formula, symmetry, functional, remark, result
Cs2PdF6, Fm-3m, DFT-r2SCAN, doubtful, hole mass (harmonic mean over directions) 5.689 m_e
monoclinic CuNi3O2F6, P2_1/c, DFT-r2SCAN, -, largest spin moment on one atom 1.880 μB